First-principles data

* rutile VO2 (P42/mnm), +2% uniaxial strain along [110], other dimensions held: BEEF-vdW density of states within about 0.2 eV of the Fermi level 0.557 states/eV per atom, spin polarisation near the Fermi level 99.55 %, largest spin moment on one atom 1.108 μB, energy relative to the unstrained cell 5.146 meV/atom, uniaxial stress, positive in tension 8.308 GPa
* SnSiGe2 (Pmc21): MACE-MPA-0 (machine-learned potential) (remark: without LO-TO splitting) highest zone-center phonon 301 cm⁻¹
* orthorhombic intermetallic W$_2$MoAl (Ama2, No. 40): AM05 volume 15.1 Å³ per atom
* orthorhombic K$_3$Na$_6$As$_2$P (Immm, No. 71): HSE (remark: doubtful: it includes the strain energy of another functional's geometry) energy of mixing from KNa2P and KNa2As in the Fm-3m structure 1.228 meV/atom
* BaLaNi2As2 (P-3m1): SevenNet-l3i5 (machine-learned potential) shear modulus (Hill average) 26.91 GPa, Young's modulus (Hill average) 72.08 GPa, elastic constant C11 117.2 GPa, elastic constant C12 66.79 GPa, elastic constant C13 52.88 GPa, elastic constant C33 99.10 GPa
* orthorhombic cesium silver arsenide (Cs$_2$AgAs) (Cmcm, No. 63), (001)-plane biaxial strain: +4.5%, cell clamped out of plane: HSE computed smallest direct gap 1.451 eV
* tetragonal indium gallium aluminum arsenide (In$_2$Ga$_3$AlAs$_6$) (P$\bar{4}$m2, No. 115): PET-MAD-S 1.6 (machine-learned potential) formation energy -0.43 eV per atom
* tetragonal intermetallic TiCu$_2$Sn (I4/mmm, No. 139), constrained to the TiPd$_2$Sn lattice: HISS computed band gap 0.00 eV
* LaNi2Ga (P63/mmc): r²SCAN density 7.422 g/cm³, mean distance to the nearest neighbour 2.538 Å, lattice constant a 4.179 Å, lattice constant c 9.646 Å, mean distance from the La site to its 2 nearest neighbours 2.815 Å
* Mg2C3 (C2/m), +2.4% uniaxial strain along [001]: DD-RSH-CAM computed smallest direct gap 3.175 eV
* monoclinic Mo$_3$S$_2$SeTe$_3$ (Cm, No. 8): r2SCAN+D3(BJ) shortest distance from Mo to its first shell of neighbours 2.395 Å, longest distance from Mo to its first shell of neighbours 2.736 Å
* hexagonal nickel gallium antimonide (Ni$_2$GaSb) (P$\bar{6}$m2, No. 187), constrained to the Ni$_2$SnSb lattice: GGA-PBEsol resistivity from phonons at 300 K (in the basal plane) 8.241 μΩ cm, resistivity from phonons at 300 K (along c) 23.08 μΩ cm, electron-phonon coupling constant λ 0.360, electrons' mean free path at 300 K 8.960 nm